According to DLPNO-CCSD(T)/CBS//B3LYP-D4 plus ωB97M-V/SMD solvation, the aqueous cleavage of the Si-Si bond of Si(SiH3)F2-SiH3 (a cluster model of silicon) by OH⁻ (3 further explicit waters, etchant at 1 mol/L, associative path) (remark: this method missed its lab check; the change with temperature is unreliable) has a decadic logarithm of the Eyring–Polanyi rate per bond in s⁻¹ at 80 °C with etchant at 1 mol dm⁻³ of 5.3.
According to LAK on r2SCAN geometries, an O atom (neighbours Ga at 1.84 Å (which has 4 O), Zn at 2.14 Å (6 O), In at 2.27 Å (5 O), In at 2.31 Å (6 O); 3.29 Å from the defect) at an O vacancy (charge +2; the missing O was bonded to 2 In, 1 Ga and 1 Zn; nearest metals Zn at 2.5 Å, In at 2.8 Å, Ga at 2.8 Å, In at 3.3 Å and In at 3.5 Å) in In-Ga-Zn oxide (amorphous, 3:2:1 metal atomic ratio) (remark: such values missed their lab check; a learned potential made the glass; includes a lasting rearrangement of the glass) has a ¹⁷O NMR quadrupolar coupling parameter C_Q of 3.71 MHz and an EFG tensor asymmetry of 0.78.
At the a collision-limit estimate on CCSD(T)//PBE0-D3(BJ) level, the gas-phase reaction SiF3(OH) → SiF2(OH) + F (remark: not checked against measurements) shows an upper-limit estimate of log10(k_∞ / s⁻¹) at T = 200 °C of -58.0, an upper-limit estimate of log10(k_∞ / s⁻¹) at T = 300 °C of -44.8 and an upper-limit estimate of log10(k_∞ / s⁻¹) at T = 400 °C of -35.5.
According to PBEsol + transition-state theory with r2SCAN vibrations, the Si vacancy on Ni/Si-terminated fluorite NiSi2(110) (ideal cut) (remark: the same calculation in r2SCAN missed its lab check on pure metals' adatoms; which defect holds an off-stoichiometry is unsure; this ideal face wouldn't be stable in equilibrium) has a log₁₀ δD (surface mass transport, cm³/s, 100 °C, across [-110], stoichiometric) of -39.7, a log₁₀ δD (surface mass transport, cm³/s, 300 °C, across [-110], stoichiometric) of -28.5 and a log₁₀ δD (surface mass transport, cm³/s, 400 °C, across [-110], stoichiometric) of -25.4.
At the ωB97X-D3(BJ) level, gaseous RuCl2Br (name: bromodichlororuthenium) shows a ZPVE of 0.087 eV.
At the CCSD(T)//ωB97X-D3(BJ) level, the gas-phase ion-pair formation e⁻ + C2HF → CF⁺ + CH⁻ + e⁻ (parent molecule: fluoroacetylene) (remark: not checked against measurements) shows a thermochemical threshold at 0 K of 15.30 eV.
According to r2SCAN meta-GGA, the 10 non-hydroxyl O atoms (those within 4 Å of the defect) at interstitial H (charge +1; as a hydroxyl; nearest metals Zn at 2.5 Å, In at 2.7 Å, In at 2.8 Å, In at 3.2 Å and In at 3.2 Å) in amorphous In-Ga-Zn oxide (In:Ga:Zn = 2:1:1) (remark: not checked against measurements; a learned potential made the glass; without the cell's charged background, about 0.2 eV higher per unit of positive charge) has a mean initial-state ΔE_B(O 1s) relative to the same atoms with no defect of 0.09 eV.
According to r2SCAN+rVV10, a loss peak (mostly the B-F stretch of F bonded to B) in the infrared difference spectrum (after less before, reacting groups only, field normal to the surface, 20 cm-1 line width) of the step F* + BF2* → BF3 (earlier: BF3 dissociates at its bond to F) on bare ruthenium (0001) substrate (1.0 nm² cell) (remark: such values missed their lab check in r2SCAN+rVV10; the product may have lower forms) has a ν̃_harm of 1230 cm-1.
At the r2SCAN+rVV10 level, Co2(CO)8 on α-cristobalite SiO2(101) with 4.9 single silanols per nm² (coverage 0.61 per nm², intact) shows a shortest hydrogen bond donated by surface O-H groups, H···O distance of 2.18 Å and a largest Δr(Co–C) upon adsorption of -0.031 Å.
According to LAK on r2SCAN geometries, a Zn atom (bonded to 4 O; 2.82 Å from the defect) at interstitial H (charge +1; as a hydroxyl; nearest metals Ga at 2.4 Å, Zn at 2.4 Å, Zn at 2.5 Å, Zn at 2.8 Å and Ga at 2.9 Å) in InGaZnO4 in the amorphous phase (remark: such values missed their lab check; a learned potential made the glass) has a ⁶⁷Zn quadrupolar coupling constant C_Q of 24.2 MHz.
At the ωB97M-V/SMD//B3LYP-D4 with 12 explicit outer waters level, [In(C2O4)2(H2O)2]- (solvent: water) (octahedral, singlet, ligand bound by 4 carboxyl O; ligand, in any protonation state: oxalate) shows a total IAO charge of the explicit outer hydration shell of -0.11 e.
According to r2SCAN+rVV10, one adsorbed molybdenum atom on the (110) surface of Mo has a d(ad–Mo), shortest, most stable site of 2.39 Å, a height above the topmost atom of the clean surface at the most stable adsorption site of 1.81 Å, a Bader charge at the lowest-energy site of -0.11 e and an abs(m_s) of the adatom from Hirshfeld partitioning, lowest-energy adsorption site of 0.00 μ_B.
According to CCSD(T)//ωB97X-D3(BJ), the gas-phase DEA reaction SiFBrI + e⁻ → SiFBr⁻ + I (remark: not checked against measurements) has a thermochemical threshold at 0 K of 0.31 eV.
According to RPBE//r2SCAN+rVV10, the reaction La(NH3)* + 3 Cl* → La vacancy + LaCl3(NH3)(g) at a top La atom (originally bonded to 8 Cl) on LaCl3 surface with (10-10) orientation (1.96 nm² cell) (remark: not checked against measurements) has a desorption energy (E_des) of the etch product of 1.95 eV.
According to ωB97M-V//ωB97X-D3(BJ), the gas-phase dissociation Cu(thd)⁺ → Cu⁺ + thd (thd: 2,2,6,6-tetramethyl-3,5-heptanedionato) (remark: not checked against measurements; the double hybrid and the other functionals disagree) has a 0 K dissociation energy of 3.64 eV.
At the r2SCAN meta-GGA level, an In atom (neighbours O at 2.12, 2.14, 2.22, 2.23, 2.24 and 2.29 Å; nearest metal Ga at 3.03 Å; 3.29 Å from the defect) at interstitial H (charge +1; as a hydroxyl; nearest metals Ga at 2.4 Å, In at 2.5 Å, Ga at 2.7 Å, Ga at 2.8 Å and In at 3.2 Å) in In-Ga-Zn oxide (amorphous, 2:2:1 metal atomic ratio) (remark: not checked against measurements; a learned potential made the glass; without the cell's charged background, about 0.2 eV higher per unit of positive charge; with the core hole its sign may differ) shows an In 1s BE shift (initial state only) vs. mean In BE of the defect-free film of -0.23 eV and an initial-state ΔBE(In 1s) vs. the same atom without the defect of 0.17 eV.
According to r2SCAN+rVV10, benzene adsorbed on bare RuO2(110) (coverage 0.85 per nm², intact) (remark: the slab's magnetism is unchecked; the slab's magnetism is probably much exaggerated) has a shortest C_ads–Ru_surf bond distance of 2.25 Å, a shortest C_ads–O_surf bond distance of 1.44 Å, a largest Δd(C-C) on adsorption of 0.225 Å and a largest Δr(C–H) upon adsorption of 0.014 Å.
At the r2SCAN+rVV10 level, the reaction AsH3(g) → AsH2* + H* (dissociative adsorption) at the two atoms of one dimer (bare Ge and bare Ge) on clean Ge(001)-2×1, strained by +1.5% in its plane (2.64 nm² cell) shows a transition-state interatomic distance of the As–Ge bond made in the reaction of 2.48 Å, a transition-state interatomic distance of the H–Ge bond made in the reaction of 2.01 Å, a d(As–H) at the TS (bond cleaved) of 1.70 Å and a lower bound on the TS imaginary frequency of 841 cm-1.
According to PW6B95-D3(BJ)//ωB97X-D3(BJ), the pre-reaction complex for the gas-phase reaction Mo(CO)5 + C6H5OH → MoH(OC6H5)(CO)5 (singlet; second reactant: a molecular model of a phenolic hydroxyl; surface modeled: an oxidised carbon mask, or a resist) (remark: not checked against measurements) has a H_rel (298 K, separated reactants as zero) of -82.6 kJ mol⁻¹.
At the harmonic transition-state theory on optB88-vdW//rev-vdW-DF2 level, breakdown of COOH already adsorbed on Al/Sc-terminated Al3Sc(111) into CO* and OH* (remark: the same calculation in rev-vdW-DF2 missed its lab check on barriers) shows a decadic logarithm of the forward rate coefficient in s⁻¹ at 200 °C of 9.9, a decadic logarithm of the forward rate coefficient in s⁻¹ at 300 °C of 10.7, a decadic logarithm of the forward rate coefficient in s⁻¹ at 400 °C of 11.3 and a common logarithm of the rate constant of the back reaction in s⁻¹ per site, at 300 °C and unit coverages of -1.5.
At the transition-state theory with Eckart tunneling on ωB97M-V//ωB97X-D3(BJ) level, the gas-phase silylation Mo(CH2CHCH2)Cp(CO)2 + SiH4 → Mo(SiH3)Cp(CO)2 + CH3CHCH2 (remark: not checked against measurements; part of the path wasn't followed, so the barrier may be higher) shows a log10 of the per-collision reaction probability at 100 °C in the high-pressure limit of -20.2, a log10 of the per-collision reaction probability at 200 °C in the high-pressure limit of -16.7, a log10 of the per-collision reaction probability at 300 °C in the high-pressure limit of -14.4 and a log10 of the per-collision reaction probability at 400 °C in the high-pressure limit of -12.8.
According to ωB97M-V//PBE0-D3(BJ), gaseous NiCl2(PMe3)2 (remark: a ground state's spin is unsure) has a ground-spin-state multiplicity of 1.
According to ωB97M-V/C-PCM//B3LYP-D4, H2SO4-promoted Si–N hydrolysis of the silicon nitride model cluster Si(NHSiH3)2F-NHSiH3 in water (3 further explicit waters, etchant at 1 mol/L, its parts already together, associative path) (remark: this method missed its lab check; no saddle was found, so a constrained structure stands in for it) has a relative Gibbs energy of TS1 (Si-O formation, 25 °C, separated reactants taken as zero) of 55.5 kJ mol⁻¹.
According to r2SCAN meta-GGA, Σ3 (111)[1-10] STGB in fcc Ir (remark: not checked against measurements) has a W_sep of 4.87 J/m2.